First-principles data

[PBEsol at r²SCAN's lattice] indium phosphide (InP), hydrogen–silicon defect pair (H_{i}–Si_{In}), charge state 0, C_3v symmetry: H–Si bond length at the defect (64-site supercell, single k-point) = 1.552 Å
[r²SCAN] zircon-type ZrSiO4, hydrogen–vacancy defect pair (H_{i}–v_{O}), defect charge +1, Cs point symmetry (remark: the H fills the vacancy): H–Si bond length at the defect = 1.524 Å, total spin moment m_spin = 0 μ_B